Co(BF4)2 (C2/c) by r²SCAN+U+rVV10 -> first-neighbor distance r(B–F) 1.34 Å, first-neighbor distance r(Co–F) 2.01 Å
double perovskite LiSm2IrO6 by DFT (r2SCAN) -> first-neighbor distance r(Ir–O) 1.93 Å, first-neighbor distance r(Li–O) 2.03 Å, first-neighbor distance r(Sm–O) 2.31 Å
V3Te4 (C2/m) by DFT (r2SCAN) -> first-neighbor distance r(V–Te) 2.74 Å
Ba3Sc2MoO9 (P-3m1) by DFT (r2SCAN) -> first-neighbor distance r(Mo–O) 1.93 Å, first-neighbor distance r(Sc–O) 2.02 Å, first-neighbor distance r(Ba–O) 2.87 Å
colquiriite-type LiCaNiF6 by r²SCAN+U -> first-neighbor distance r(Ni–F) 1.90 Å, first-neighbor distance r(Li–F) 2.00 Å, first-neighbor distance r(Ca–F) 2.27 Å
K2NaAlP2 (Ibam) by r²SCAN+rVV10 -> first-neighbor distance r(Al–P) 2.43 Å, first-neighbor distance r(Na–P) 2.85 Å, first-neighbor distance r(K–P) 3.27 Å
ScInSe2 (R-3m) by r²SCAN+rVV10 -> first-neighbor distance r(Sc–Se) 2.72 Å, first-neighbor distance r(In–Se) 3.20 Å
Li4RuH6 (R-3c) by DFT (r2SCAN) -> first-neighbor distance r(Ru–H) 1.71 Å, first-neighbor distance r(Li–H) 2.03 Å